Computed values

1. Hf2In3 (Fdd2): r2SCAN unscreened Drude ħω_p 3.22 eV, lowest principal unscreened plasma frequency 2.76 eV, energy of the lowest plasmon mode 13.26 eV, fraction of incident sunlight absorbed by an opaque specimen 44 %, T_vis of a 10 nm film 21 %, spectral width of the hyperbolic regime 0.00 eV
2. orthorhombic Tm2ReB6 (Pbam): r2SCAN unscreened Drude ħω_p 2.40 eV, lowest principal unscreened plasma frequency 1.35 eV, energy of the lowest plasmon mode 19.79 eV, fraction of incident sunlight absorbed by an opaque specimen 56 %, T_vis of a 10 nm film 32 %, spectral width of the hyperbolic regime 0.00 eV
3. cubic Er4Rh7Ge6 (Im-3m): r2SCAN unscreened Drude ħω_p 2.85 eV, energy of the lowest plasmon mode 17.08 eV, fraction of incident sunlight absorbed by an opaque specimen 48 %, T_vis of a 10 nm film 19 %, avg. Im ε_inter for λ from 800 to 2500 nm 24
4. rhombohedral CaPd4ZnSb2 (R-3m): r2SCAN unscreened Drude ħω_p 4.53 eV, lowest principal unscreened plasma frequency 1.99 eV, energy of the lowest plasmon mode 12.34 eV, −ε′/ε″ (633 nm) 0.01, fraction of incident sunlight absorbed by an opaque specimen 43 %, T_vis of a 10 nm film 31 %
5. In9SnTe6 (I4/m): r2SCAN+rVV10 unscreened Drude ħω_p 2.35 eV, lowest principal unscreened plasma frequency 1.75 eV, energy of the lowest plasmon mode 13.07 eV, fraction of incident sunlight absorbed by an opaque specimen 41 %, T_vis of a 10 nm film 12 %, spectral width of the hyperbolic regime 0.00 eV
6. Pd2Au3Bi2 (P-1): r2SCAN unscreened Drude ħω_p 4.97 eV, lowest principal unscreened plasma frequency 4.23 eV, energy of the lowest plasmon mode 11.20 eV, −ε′/ε″ (633 nm) 0.23, fraction of incident sunlight absorbed by an opaque specimen 36 %, T_vis of a 10 nm film 21 %
7. cubic Pd2P (Fm-3m): r2SCAN unscreened Drude ħω_p 6.79 eV, energy of the lowest plasmon mode 19.14 eV, −ε′/ε″ (633 nm) 0.90, fraction of incident sunlight absorbed by an opaque specimen 34 %, T_vis of a 10 nm film 52 %, avg. Im ε_inter for λ from 800 to 2500 nm 18
8. orthorhombic Mg5Rh6Sb (Immm): r2SCAN unscreened Drude ħω_p 4.88 eV, lowest principal unscreened plasma frequency 4.72 eV, energy of the lowest plasmon mode 17.16 eV, −ε′/ε″ (633 nm) 0.26, fraction of incident sunlight absorbed by an opaque specimen 40 %, T_vis of a 10 nm film 29 %